First-principles data

Calculations on monoclinic BiYS2Se in No. 10 with HISS+SOC yield a theoretical E_gap of 1.69 eV.